## Cu2ZnSiS4 [Pmn21], +2.25% uniaxial strain along [001], other dimensions held
DFT (r2SCAN) results
energy relative to the unstrained cell: 4.818 meV/atom
uniaxial stress, positive in tension: 3.767 GPa

## Ba2 O6 Sn1 Zr1 [Fm-3m, No. 225]
HISS+SOC results
highest zone-centre vibration of the computed cell: 818.8 cm⁻¹